{"compound": "CaO6Sn2Sr", "space_group": "Pmc21", "method": "HSE06", "calculated smallest direct band-gap energy E_g,dir [eV]": 3.97, "mass density [g/cm³]": 5.99, "formation energy ΔE_cp relative to the most competing phases [meV per atom]": 11}
{"compound": "O4Sr3Y(105)", "space_group": "I4/mmm", "method": "r²SCAN", "surface energy [J/m2]": 0.6}
{"compound": "Zr2ZnSi2As2", "space_group": "P-4m2", "method": "PBEsol", "mass density [g/cm³]": 6.03, "formation energy ΔE_cp relative to the most competing phases [meV per atom]": -2, "density of states at the Fermi level [per eV per atom]": 0.22}
{"compound": "Ba2GeHg", "space_group": "Fm-3m", "method": "r²SCAN+rVV10", "magnetic moment [μB/atom]": 0.0}
{"compound": "Ba7Bi8O24", "space_group": "R32", "method": "r²SCAN", "mass density [g/cm³]": 7.77, "formation energy ΔE_cp relative to the most competing phases [meV per atom]": 8, "atomization energy per atom [eV per atom]": 4.45, "density of states at the Fermi level [per eV per atom]": 0.11}
{"compound": "YGeI", "space_group": "P-3m1", "method": "r²SCAN", "modulus of elasticity in shear [GPa]": 7, "Young's modulus E [GPa]": 18}
{"compound": "BrIK2Na2Sb2Sn2", "space_group": "R3m", "method": "HSE06+D3", "ΔH_f [eV per atom]": -0.9}
{"compound": "AsHf2Te2", "space_group": "R-3m", "method": "r²SCAN+rVV10", "magnetic moment [μB/atom]": 0.0}
{"compound": "Hg3O6V2", "space_group": "C2/m", "system": "carriers: holes", "method": "HSE06 with spin-orbit coupling where it matters, averaged at 300 K, over all directions", "average effective mass of holes with the HSE06 hybrid functional [mₑ]": 0.62}
{"compound": "Al6Ga9Ge31Sr6Tl2", "space_group": "R32", "method": "r²SCAN", "lowest optic-mode frequency ω_opt,min [cm^-1]": -15, "highest Γ-point phonon frequency without LO–TO splitting [cm^-1]": 322}
{"compound": "SSe8", "space_group": "P2/c", "method": "r²SCAN+rVV10", "bulk modulus B_0 [GPa]": 17}
{"compound": "As2Cs5PSn", "space_group": "P21/c", "method": "r²SCAN+rVV10", "calculated E_g [eV]": 0.8}
{"compound": "GeSe2Sn(0001)", "space_group": "R3m", "method": "r²SCAN", "surface energy [J/m2]": 0.0}
{"compound": "MgO2Zn", "space_group": "P3m1", "system": "bands: hse06, direction: fastest, kelvin: 300, field: 300, length: 50, alpha: 0.33", "method": "ensemble Monte Carlo (on r²SCAN's valleys corrected by HSE06, with an input set by hand)", "remark": "with an input chosen by hand", "maximum of the electron velocity–field curve [10⁷ cm/s]": 2.54, "applied field needed to bring electrons to 90% of their highest drift velocity [kV/cm]": 350, "drift velocity of electrons in an electric field of 300 kV/cm [10⁷ cm/s]": 2.09, "average carrier energy for electrons under a 300 kV/cm applied field [eV]": 0.165, "average electron velocity over the first 50 nm at 300 kV/cm [10⁷ cm/s]": 1.97, "μ_e along the field (Monte Carlo) [cm²/Vs]": 370}
{"compound": "Al10CoGa2Sc2(114)", "space_group": "P4/mmm", "system": "non-spin-polarized", "method": "PBEsol", "surface energy [J/m2]": 1.3}
{"compound": "Ge2PdRb6S8", "space_group": "C2/m", "method": "HSE06", "calculated E_g [eV]": 2.7}
{"compound": "Al3Ga2I9Se", "space_group": "P1", "method": "r²SCAN", "mass density [g/cm³]": 3.61, "formation energy ΔE_cp relative to the most competing phases [meV per atom]": 11, "atomization energy per atom [eV per atom]": 2.72}
{"compound": "FeGeW", "space_group": "F-43m", "system": "temperature: 900, bands: hse06, carriers: holes, doping: 19", "method": "strained cells' stresses (r²SCAN)", "longitudinal elastic stiffness given to AMSET [GPa]": 394}
{"compound": "AgCuP4", "space_group": "Pc", "method": "r²SCAN", "mass density [g/cm³]": 4.63, "formation energy ΔE_cp relative to the most competing phases [meV per atom]": 46, "atomization energy per atom [eV per atom]": 3.46}
{"compound": "tetrarooseveltite (AsBiO4)", "method": "r²SCAN", "average LO phonon energy [meV]": 50, "optical dielectric constant entering the Fröhlich polaron model": 4.98, "ε_static (polaron model input)": 33.2}
{"compound": "beta-B2O3", "space_group": "Cmc21", "system": "temperature: 300", "method": "HSE06", "κ_L along the highest-κ_L direction (BTE, HSE06, 300 K) [W/m·K]": 127.32, "average lattice thermal conductivity without isotope scattering at 300 K from the Boltzmann transport equation using HSE06 [W/m·K]": 123.52, "relative contribution of four-phonon processes to the scattering of heat-carrying modes at 300 K, from the Boltzmann transport equation with HSE06 [%]": 2.4, "Λ_50 at 300 K (phonon BTE, HSE06) [nm]": 181.6, "a-axis lattice thermal conductivity at 300 K (BTE, HSE06) [W/m·K]": 127.32, "κ_L along b at 300 K (BTE, HSE06) [W/m·K]": 108.46, "expt.": "B2O3 (amorphous): thermal conductivity 0.52 W/(m K) (298 K, hot-wire)"}
{"compound": "RuRh3In4", "space_group": "Im-3m", "method": "PBEsol", "electron-phonon resistivity at 300 K along the direction of highest conductivity [μΩ·cm]": 3.90, "resistivity anisotropy ρ_max/ρ_min": 1.00, "electron-phonon resistivity at 77 K in the Ziman approximation [μΩ·cm]": 0.65, "phonon-limited TCR at 300 K [% per K]": 0.356, "Drude relaxation time at 300 K [fs]": 70.4, "plasma frequency (PBEsol) [eV]": 4.22}
{"compound": "Ca2LaO6Ta", "space_group": "P21", "method": "r²SCAN", "bulk modulus B_0 [GPa]": 138}
{"compound": "Li3P", "space_group": "Fm-3m", "method": "r²SCAN+rVV10", "magnetic moment [μB/atom]": 0.0}
{"compound": "Hf2O6Ti", "space_group": "Pca21", "method": "r²SCANh", "calculated E_g [eV]": 4.5}
{"compound": "CuO", "space_group": "P21/c", "method": "r²SCAN+U with independent particles and r²SCAN+U's gap, at long wavelengths", "long-wavelength birefringence in the independent-particle approximation": 0.550, "long-wavelength refractive index (IPA)": 2.79, "expt.": "CuO (tenorite, C2/c): size of the birefringence 0.54 (single crystal), refractive index 2.63 (at 589 nm)"}
{"compound": "BeGa2GeN4", "space_group": "I-42m", "method": "r²SCAN+rVV10", "magnetic moment [μB/atom]": 0.0}
{"compound": "LaSbSiO6", "space_group": "P312", "method": "r²SCAN", "ε_∞ (r2SCAN)": 3.58}
{"compound": "CoGeO6Tb2(112)", "space_group": "P21/c", "method": "r²SCAN+rVV10", "remark": "4f levels left out", "IP [eV]": 5.1}
{"compound": "BeGa2O4", "space_group": "P21/m", "method": "r²SCAN", "calculated smallest direct band-gap energy E_g,dir [eV]": 3.64}
{"compound": "AsP", "space_group": "P3m1", "method": "r²SCAN", "bulk modulus B_0 [GPa]": 24}
{"compound": "LaOPZn", "space_group": "P4/nmm", "method": "HSE06", "calculated smallest direct band-gap energy E_g,dir [eV]": 1.41, "calculated E_g^SOC [eV]": 1.37, "expt.": "band gap 1.5 eV (approximate)"}